{"formula": "Rb2LiAlCl6", "sg": "Fm-3m", "xc": "hybrid DFT (HSE06)", "calculated E_g [eV]": 5.48}